First-principles data

formula & symmetry & theory & remark & result \\
\hline
C$_{16}$H$_{11}$ClO & P1 & DFT-LDA & doubtful: it includes the strain energy of another functional's geometry & formation energy per atom -0.08 eV/atom \\
Co$_{8}$Ta$_{2}$TiW & P-4m2 & r2SCAN meta-GGA & - & magnetization M 1.02 Bohr magnetons per atom \\